First-principles data

- GaSbS2 (P2/c): r2SCAN average DOS within approximately ±0.4 eV of the Fermi level 0.122 states/eV per atom, highest Γ-point phonon frequency of the simulation cell 349.7 cm^-1
- Ag₂CdSnS₄ (Pm), uniaxial [100] strain of +1.5%: AM05 calculated E_g 0.00 eV
- La₃Y₃Au₄Zn₂ (I4/mmm): vdW-DF-C09 average DOS within approximately ±0.4 eV of the Fermi level 0.823 states/eV per atom
- CdPb₂SeTe₂ (I4̄m2): r2SCAN (remark: doubtful) orientationally averaged effective hole mass (harmonic average) 1.231 m₀
- AgCu2I4 (P-42m), -1.2% biaxial strain in the (001) plane: GFN1-xTB (tight binding) cell volume per atom 32.9 Å3/atom
- PbHgS₂ (P3m1): r2SCAN CBM effective mass 0.18 m₀
- WCo₃AlCu (I4/mmm): HSE12s (remark: doubtful: the cell isn't fully relaxed) calculated E_g 0.00 eV
- LuAl₂Si₂ (P3̄m1): PBEsol calculated E_g 0.00 eV
- VMo₂TaS₈ (Pmm2): rVV10 cell volume per atom 18.7 Å3/atom
- ZrO2 (P42/nmc), +4.5% shear strain between [100] and [001]: DD-RSH-CAM+SOC (remark: doubtful: the k-points may have missed a band edge, or a crossing of bands) calculated E_g 6.85 eV [lab value: unstrained ZrO2 (tetragonal, P42/nmc): band gap = 5.8 eV]
- Sn₃N₄ (tin nitride) (R3̄m): LDA minimum optical phonon frequency ω_min at the Γ point (imaginary modes negative) -69.63 cm^-1
- Mg₅TiSn₂ (C222), lattice parameters set to Mg₅TiAl₂ values: MACE-MPA-0 (machine-learned potential) (remark: without LO-TO splitting) highest optical phonon frequency at Γ 283 cm^-1
- Pt₅Mg (P4/mmm), lattice parameters set to Pt₅Ag values: r2SCAN minimum optical phonon frequency ω_min at the Γ point (imaginary modes negative) 42.72 cm^-1
- CsRbLi₂Te₂ (P4mm): PBEsol E_form -1.07 eV atom⁻¹
- Ba₃SrZnAu (Pmm2): AM05 (remark: doubtful: it includes the strain energy of another functional's geometry) E_form -0.17 eV atom⁻¹
- Nb5Pd (Cmmm), +1% biaxial strain in the (010) plane: r2SCAN (remark: without LO-TO splitting) highest optical phonon frequency at Γ 229 cm^-1